DFT results

Formula & Symmetry & System & Functional & Remark & Specific surface energy [J m-2] \\
\hline
P$_{2}$Se$_{5}$(001) surface & #14 & - & r2SCAN+rVV10 & - & 0.2 \\
Ba$_{6}$BiP$_{3}$(100) surface & #31 & - & r2SCAN+rVV10 & may be polar & 0.6 \\
Na$_{2}$Mg(CO$_{3}$)$_{2}$(0001) surface & #148 & - & DFT (r2SCAN) & - & 0.3 \\
YIr$_{2}$Ga$_{2}$(103) surface & #129 & - & DFT (r2SCAN) & - & 1.5 \\
Mg2HgCdS4 & I-42m & (110) surface & DFT (r2SCAN) & - & 0.5 \\
Y$_{2}$CTe(21$\bar{3}$0) surface & #194 & - & r2SCAN+rVV10 & - & 1.1 \\
Fe6SiB2 & P-62m & (10-11) surface & DFT (r2SCAN) & - & 2.2 \\
K$_{4}$BeAs$_{2}$(10$\bar{1}$1) surface & #166 & - & DFT (r2SCAN) & - & 0.2 \\
BiIrO$_{4}$(111) surface & #15 & - & DFT (r2SCAN) & - & 0.9 \\
Hf$_{5}$Ge$_{3}$(0001) surface & #193 & - & DFT (r2SCAN) & - & 1.9 \\
FeVO$_{4}$(112) surface & #63 & - & DFT (r2SCAN) & - & 0.6 \\
Fe$_{7}$Co$_{4}$Ga(12$\bar{1}$) surface & #2 & - & DFT (r2SCAN) & - & 2.4 \\